GGA-PBEsol predicts that Zr9Mo3PdRh5 (P312) (far pair) has a density of states N(E) averaged over approximately EF ± 0.4 eV of 0.621 states/eV per atom and an energy of the pair relative to the two isolated defects of -0.048 eV.